r2SCAN meta-GGA gives BaLa2Cu6 [P6/mmm, No. 191] a formation energy of -0.09 eV/atom.

r2SCAN meta-GGA gives BaGeF6 [R-3, No. 148] a formation energy of -3.37 eV/atom.

r2SCAN meta-GGA predicts that Sr2PdZn4Ga3 [P-4m2, No. 115] has a formation energy of -0.44 eV/atom.

r2SCAN meta-GGA gives CaCu3P2 [C2/m, No. 12] a formation energy of -0.57 eV/atom.

r2SCAN meta-GGA predicts that MnFe7 [I4/mmm, No. 139] has a formation energy of 0.06 eV/atom.

r2SCAN meta-GGA predicts that NbVCrMn [F-43m] has a formation energy of 0.02 eV/atom.

r2SCAN meta-GGA predicts that La3CuN3 [P4/mmm, No. 123] has a formation energy of -1.28 eV/atom.

r2SCAN meta-GGA predicts that MnAu6Zn [C2/m, No. 12] has a formation energy of -0.17 eV/atom.

r2SCAN meta-GGA gives Co2Zn2Ge [P-3m1] a formation energy of 0.04 eV/atom.

r2SCAN meta-GGA gives Sc2FeAuC [P4/mmm] a formation energy of -0.61 eV/atom.

r2SCAN meta-GGA predicts that KCaCoH6 [F-43m, No. 216] has a formation energy of -0.43 eV/atom.

r2SCAN+rVV10 gives K2ReBr2Cl4 [C2/m, No. 12] a formation energy of -1.48 eV/atom.

r2SCAN meta-GGA gives Na2HPO4 [P2_1, No. 4] a formation energy of -2.17 eV/atom. When Na2HPO4 (P21/m) is measured, the formation enthalpy is -1748.1 kJ/mol (298 K).

r2SCAN meta-GGA predicts that Ca2MgAuN [P4/mmm, No. 123] has a formation energy of -0.78 eV/atom.

r2SCAN meta-GGA gives TaVB2 [Amm2, No. 38] a formation energy of -0.87 eV/atom.

r2SCAN+rVV10 predicts that KNa2Bi [Fm-3m, No. 225] has a formation energy of -0.53 eV/atom.

r2SCAN meta-GGA predicts that Sc3Ru3Ge2Si [P-62m, No. 189] has a formation energy of -0.96 eV/atom.

r2SCAN meta-GGA gives AgZn3Ga [Cmcm, No. 63] a formation energy of 0.02 eV/atom.

r2SCAN+rVV10 predicts that CsTaSBr4 [C2, No. 5] has a formation energy of -1.38 eV/atom.

r2SCAN+rVV10 predicts that C14H24Cl12MnN8Nb6 [Fm-3m] has a formation energy of -0.50 eV/atom.

r2SCAN meta-GGA gives BiSc4N3 [P6_3/mmc, No. 194] a formation energy of -1.72 eV/atom.

r2SCAN meta-GGA predicts that Li2HfSe3 [C2/m] has a formation energy of -1.53 eV/atom.

r2SCAN meta-GGA gives BaRhPdSn2 [I-4m2, No. 119] a formation energy of -0.67 eV/atom.

r2SCAN meta-GGA predicts that Y4FeSb [C2/c, No. 15] has a formation energy of -0.39 eV/atom.